Simulation summary

We ran r2SCAN+rVV10 on LuSCl (Pmmn) (orbitals: Cl Lu S) and found that its share of Lu f at the bottom of a free layer's empty states is 0.0 %, its monolayer CBM S(s) fraction is 0.0 % and its S p-projected share of the lowest unoccupied states of the isolated monolayer is 5 %.